compound & space group & case & theory & percentage ratio of third-order to harmonic forces under classical thermal sampling & % of heat-carrying phonon scattering from 4ph processes & percentage contribution of tunneling to thermal conductivity \\
\hline
HoTlS2 & #166 & at 300 K & r2SCAN+rVV10 & 20 & 21 & 5 \\